| Compound | Space group | System | Functional | Result |
|---|---|---|---|---|
| ZrTi4V2N7 | No. 160 | (0001) in-plane biaxial strain of +2%, no out-of-plane cell relaxation | PET-OMat-S (machine-learned potential) | E_strain 13.83 meV per atom; average in-plane stress (tensile positive) 10.65 GPa |
| RuCoPtSi6 | No. 107 | - | DFT-PBEsol | volume 14.3 Å³/atom |